Calculated properties

| Formula | Space group | Case | Theory | Mean tensile surface stress (τ11 + τ22)/2 [N/m] |
|---|---|---|---|---|
| Ir3Ge7(100) surface | Im-3m | outermost layer a half-occupied layer of Ge, subsurface IrGe4 | r2SCAN | 0.0 |